W3Mo3Al2 (R32) by SCAN → heat of formation -0.17 eV atom⁻¹
PbSnAs2 (I-42d) by PBEsol → heat of formation 0.12 eV atom⁻¹
MnZnSi (I4/mmm, No. 139) by PET-OMat-S (machine-learned potential) → heat of formation -0.09 eV atom⁻¹
Ag2SiSn (P4/mmm, No. 123) by MACE-MPA-0 (machine-learned potential) → heat of formation 0.25 eV atom⁻¹
YGaI4 (C2/m) by rev-vdW-DF2 (remark: doubtful: it includes the strain energy of another functional's geometry) → heat of formation -1.36 eV atom⁻¹
TiMo2Al (F-43m, No. 216) by MACE-MPA-0 (machine-learned potential) → heat of formation -0.18 eV atom⁻¹
BeMg3Te4 (P-43m) by SCAN (remark: doubtful: it includes the strain energy of another functional's geometry) → heat of formation -0.82 eV atom⁻¹
MoPt2 (Fd-3m, No. 227) by WC → heat of formation 0.17 eV atom⁻¹
Mg3CaO4 (Cmmm) by PBEsol → heat of formation -2.78 eV atom⁻¹
Ti2CuPdAl2 (C2/m, No. 12) by HSE06 → heat of formation -0.55 eV atom⁻¹
RbK2Cu3Cl6 (C2/m, No. 12) by r²SCAN → heat of formation -1.36 eV atom⁻¹
Hf2LiGa (Fm-3m) by r2SCAN+SOC (remark: doubtful: it includes the strain energy of another functional's geometry) → heat of formation -0.15 eV atom⁻¹
zinc hexafluorostannate (P312, No. 149) by PET-MAD-S 1.6 (machine-learned potential) → heat of formation -2.69 eV atom⁻¹
thortveitite (scandium pyrosilicate) by r2SCAN+rVV10 → heat of formation -3.50 eV atom⁻¹
Ba2CdBi2 (Cmc21) by LDA → heat of formation -0.85 eV atom⁻¹
La2TaNbO8 (Cm, No. 8) by r2SCAN+D3(BJ) (remark: doubtful: it includes the strain energy of another functional's geometry) → heat of formation -3.48 eV atom⁻¹
In2Ga2AsP3 (P3m1, No. 156) by rSCAN (remark: doubtful: it includes the strain energy of another functional's geometry) → heat of formation -0.38 eV atom⁻¹
Pt4SiP (R-3m, No. 166) by TM → heat of formation -0.44 eV atom⁻¹
K2RbSc3S6 (Cm, No. 8) by PET-MAD-S 1.6+D3(BJ) (machine-learned potential) → heat of formation -2.12 eV atom⁻¹
In2AlBP4 (Amm2, No. 38) by LDA (remark: doubtful: it includes the strain energy of another functional's geometry) → heat of formation -0.12 eV atom⁻¹
CdHg3ZnS5 (R3m, No. 160) by rVV10 (remark: doubtful: it includes the strain energy of another functional's geometry) → heat of formation -0.42 eV atom⁻¹
CsNaCdO2 (C2/m, No. 12) by HSE06 → heat of formation -1.11 eV atom⁻¹
KMg4As3 (P4/mmm, No. 123) by PET-MAD-S 1.6+D3(BJ) (machine-learned potential) → heat of formation -0.81 eV atom⁻¹
Mo5W (P4/mmm, No. 123) by HSE06 → heat of formation 0.00 eV atom⁻¹